DFT results

At the Boltzmann equation in the hybrid HSE06, with La's mass set to 300 level, SnLa₂Se (I4₁/amd) (temperature: 300, mass of: La, mass: 300.0) shows a HSE06-BTE average phonon linewidth normalized by frequency at room temperature with mass substitution on one element of 1.08 %, a coherence fraction κC/κL at room temperature (HSE06 phonon BTE, one element's mass changed) of 2.00 %, a 4ph share of the total scattering rate of heat-carrying phonons at room temperature (HSE06 phonon BTE, mass substitution on one element) of 7.6 % and a MFP above which phonons carry half of the heat at room temperature (HSE06 Boltzmann transport, mass of one element altered) of 57.1 nm.
According to Boltzmann equation in the hybrid HSE06, with Ca's mass set to 139, CrCaTeO₆ (Cc) (temperature: 300, mass of: Ca, mass: 139.0) has a HSE06-BTE average phonon linewidth normalized by frequency at room temperature with mass substitution on one element of 1.77 %, a coherence fraction κC/κL at room temperature (HSE06 phonon BTE, one element's mass changed) of 7.16 %, a 4ph share of the total scattering rate of heat-carrying phonons at room temperature (HSE06 phonon BTE, mass substitution on one element) of 4.4 % and a MFP above which phonons carry half of the heat at room temperature (HSE06 Boltzmann transport, mass of one element altered) of 26.1 nm.
According to Boltzmann equation in the hybrid HSE06, with Sn's mass set to 28, Sn₂Ba₃ (P4/mbm) (temperature: 300, mass of: Sn, mass: 28.0) has a HSE06-BTE average phonon linewidth normalized by frequency at room temperature with mass substitution on one element of 1.57 %, a coherence fraction κC/κL at room temperature (HSE06 phonon BTE, one element's mass changed) of 3.46 %, a 4ph share of the total scattering rate of heat-carrying phonons at room temperature (HSE06 phonon BTE, mass substitution on one element) of 30.7 % and a MFP above which phonons carry half of the heat at room temperature (HSE06 Boltzmann transport, mass of one element altered) of 24.4 nm.
According to Boltzmann equation in the hybrid HSE06, with Hg's mass set to 112.4, ordered HgSe₀.₂₅S₀.₇₅ (R3m) (temperature: 300, mass of: Hg, mass: 112.4) has a HSE06-BTE average phonon linewidth normalized by frequency at room temperature with mass substitution on one element of 7.40 %, a coherence fraction κC/κL at room temperature (HSE06 phonon BTE, one element's mass changed) of 12.00 %, a 4ph share of the total scattering rate of heat-carrying phonons at room temperature (HSE06 phonon BTE, mass substitution on one element) of 47.0 % and a MFP above which phonons carry half of the heat at room temperature (HSE06 Boltzmann transport, mass of one element altered) of 39.5 nm.